First-principles data

InGaZnO4 (amorphous, low density, 5.24 g/cm³), Ga atom (bonded to 4 O; 3.71 Å from the defect) at interstitial H (charge -1; as H on metal; nearest metals In at 1.7 Å, Ga at 3.1 Å, Ga at 3.5 Å, Zn at 3.7 Å and Ga at 3.7 Å); DFT-r2SCAN (remark: such values missed their lab check; a learned potential made the glass; usually not the lowest form at this charge; the sign means little, as η is near 1); ⁷¹Ga quadrupole coupling constant (C_Q): 28.8 MHz; asymmetry ηQ of the quadrupole coupling tensor: 0.96